Computed values

Within HSE06 on r²SCAN geometries, an O atom (neighbours Ga at 1.82 Å (which has 4 O), Zn at 1.95 Å (4 O), In at 2.08 Å (5 O); 3.28 Å from the defect) at an O vacancy (charge +1; the missing O was bonded to 2 In, 1 Ga and 1 Zn; nearest metals Ga at 2.1 Å, In at 2.1 Å, Zn at 2.6 Å, In at 2.6 Å and Zn at 3.5 Å) in amorphous InGaZnO4 of low density (4.75 g/cm³) (remark: a learned potential made the glass; this form is never the stable one in HSE06) is found to have a s-orbital spin population in the atom's PAW sphere of 0.007 electrons and a n_p↑ − n_p↓ within the atomic PAW sphere of 0.035 electrons.